Simulation summary

formula  case  functional  remark  thermochemical threshold at 0 K [eV]
gas-phase dissociative ionization e⁻ + As(SMe)3 → As(SMe)2⁺ + SMe + 2 e⁻  -  r2SCAN-D4//ωB97X-D3(BJ)  not checked against measurements  9.09
gas-phase dissociative ionization e⁻ + Zr(NH2)2(NMe2)2 → Zr(NH2)2(NMe2) + NMe2⁺ (rearranged) + 2 e⁻  -  ωB97M-V//ωB97X-D3(BJ)  not checked against measurements  9.48
gas-phase dissociative electron attachment e⁻ + Sc(SMe)3 → Sc(SMe)2⁻ (rearranged) + SMe  -  ωB97M-V//ωB97X-D3(BJ)  not checked against measurements; spin-contaminated  2.74
gas-phase dissociative ionization e⁻ + RhCp(vtms)(CO) → Rh(vtms)(CO)⁺ (rearranged) + Cp + 2 e⁻  vtms: vinyltrimethylsilane  r2SCAN-D4//ωB97X-D3(BJ)  not checked against measurements  9.87